Task: estimate the PBEsol result for Mg segregated to the coincidence interface between Ru(0001) and Si-terminated 3C-SiC(111) (0.76 nm² of interface per solute atom, surface cell ratio 4:3, relative rotation 30°, residual SiC strain 1.4% / 1.4%) (remark: not checked against measurements; an idealized interface, with no sites tried inside the SiC).
Answer: min E_seg vs. substitutional solute in bulk Ru (E_seg < 0: segregation favored) -1.16 eV

Task: estimate the r2SCAN result for S at the Σ7 (0001) twist grain boundary in hcp Ru (Ru substitutional site, 2.7 Å off the boundary plane, 1 solute/1.33 nm²) (remark: this method missed its lab check).
Answer: energy change on moving the solute from a substitutional site in bulk Ru to the segregation site -0.25 eV